Calculated properties

Crystal  Space group  Case  Theory  Result
ordered NaTa<sub>0.5</sub>Nb<sub>0.5</sub>O<sub>3</sub>  P4/mmm  [001], [100] shear strain component = +1.12%  PET-OMAD-S (machine-learned potential)  strain-induced change in total energy 0.346 meV/atom; shear stress τ 0.805 GPa
Cd4TeS3  P-43m  +1.6% uniaxial strain along [111]  PET-MAD-S 1.6+D3(BJ) (machine-learned potential)  strain-induced change in total energy 1.277 meV/atom; uniaxial stress (tension positive) 0.938 GPa
In<sub>5</sub>N<sub>2</sub>P<sub>3</sub>  Cm  under biaxial strain of -2% in the (11-20) plane  PET-OMat-S (machine-learned potential)  strain-induced change in total energy 7.677 meV/atom; direction-averaged in-plane stress σ<sub>ip</sub> (positive for tension) -2.863 GPa
ZnBi<sub>2</sub>O<sub>6</sub>  Pmn2<sub>1</sub>  -2.4% [010] uniaxial strain  MACE-MPA-0 (machine-learned potential)  strain-induced change in total energy 2.165 meV/atom; uniaxial stress (tension positive) -2.072 GPa